Calculated properties

Task: estimate the GGA-PBEsol result for the (110) surface of IrRhGe4 (I41/amd) (4.2 Å film).
Answer: average DOS within approximately ±0.2 eV of the Fermi level 0.483 states/eV per atom

Q: What does r²SCAN give for Ti3Zn2Ga (Cmmm)?
A: The average DOS within approximately ±0.2 eV of the Fermi level is 0.864 states/eV per atom.

Q: What does r²SCAN give for the (110) surface of Pd5Au4Bi (P4/mmm) (4.7 Å film)?
A: The average DOS within approximately ±0.2 eV of the Fermi level is 0.594 states/eV per atom.

Task: estimate the r²SCAN result for the (11-20) surface of VNiGa (P-6m2) (8.1 Å film).
Answer: average DOS within approximately ±0.2 eV of the Fermi level 1.133 states/eV per atom

Task: estimate the r²SCAN result for a (10-10) film of Mg3La3PdIn2 (about 13 Å thick (on the ordered crystal's own axes), with Ga for the outermost In).
Answer: average DOS within approximately ±0.2 eV of the Fermi level 0.942 states/eV per atom

Q: What does HSE give for the (100) surface of MnAu2Ag (I-4m2) (6.0 Å film)?
A: The average DOS within approximately ±0.2 eV of the Fermi level is 0.326 states/eV per atom and the highest spin moment of any atom is 4.680 μ_B.

Q: What does vdW-DF2 give for Y2CrMoCSi2 (Cm)?
A: The average DOS within approximately ±0.2 eV of the Fermi level is 0.360 states/eV per atom.

Q: What does HSE give for the (10-10) surface of LaPd2Ga (P63/mmc) (11.4 Å film)?
A: The average DOS within approximately ±0.2 eV of the Fermi level is 0.476 states/eV per atom.

Task: estimate the LDA result for YPo (Fm-3m).
Answer: average DOS within approximately ±0.2 eV of the Fermi level 0.668 states/eV per atom and ⟨vF⟩ 6.968 10⁵ m/s

Q: What does GGA-PBEsol give for the (001) surface of LaPdIn2 (Cmcm) (18.7 Å film)?
A: The average DOS within approximately ±0.2 eV of the Fermi level is 0.611 states/eV per atom.

Q: What does HSE give for Y3Zn2Ga (P4/mmm)?
A: The average DOS within approximately ±0.2 eV of the Fermi level is 0.612 states/eV per atom.

Task: estimate the HSE result for the (010) surface of Ag2In (Pnma) (8.4 Å film) (remark: doubtful).
Answer: average DOS within approximately ±0.2 eV of the Fermi level 0.260 states/eV per atom